{"compound": "B2 NiAl", "space_group": "Pm-3m", "method": "SCAN", "electronic density of states near the Fermi level (within about 0.2 eV) [states/eV per atom]": 0.400, "avg. Fermi velocity vF [10⁵ m/s]": 7.589}
{"compound": "VHg5Ag2", "space_group": "I4/mmm", "method": "r2SCAN meta-GGA", "electronic density of states near the Fermi level (within about 0.2 eV) [states/eV per atom]": 0.338, "spin polarization near the Fermi level [%]": -3.50, "max. atomic spin moment ms [Bohr magnetons]": 3.095}
{"compound": "Rh₄Co₄W", "space_group": "Cm", "system": "ε_biax = +2% in the (100) plane, all other strains zero", "method": "r2SCAN meta-GGA", "electronic density of states near the Fermi level (within about 0.2 eV) [states/eV per atom]": 0.975, "spin polarization near the Fermi level [%]": -44.95, "max. atomic spin moment ms [Bohr magnetons]": 2.012}
{"compound": "BiIn", "space_group": "P4/mmm", "system": "1 GPa", "method": "BLYP", "electronic density of states near the Fermi level (within about 0.2 eV) [states/eV per atom]": 0.576}
{"compound": "NiPt₂CoW₂", "space_group": "P4mm", "method": "WC", "electronic density of states near the Fermi level (within about 0.2 eV) [states/eV per atom]": 1.084, "spin polarization near the Fermi level [%]": -46.94, "max. atomic spin moment ms [Bohr magnetons]": 1.836}
{"compound": "YSc2Pd3", "space_group": "P4/mmm", "system": "+1.6% biaxial strain in the (001) plane", "method": "LAK", "electronic density of states near the Fermi level (within about 0.2 eV) [states/eV per atom]": 0.584}
{"compound": "V5Ga4", "space_group": "I4/mmm", "method": "rMS-RPBEl", "electronic density of states near the Fermi level (within about 0.2 eV) [states/eV per atom]": 0.483}
{"compound": "Ir₆CrMo", "space_group": "P4/mmm", "system": "uniaxial [100] strain of -3%", "method": "r2SCAN meta-GGA", "electronic density of states near the Fermi level (within about 0.2 eV) [states/eV per atom]": 0.598, "spin polarization near the Fermi level [%]": 45.36, "max. atomic spin moment ms [Bohr magnetons]": 2.780}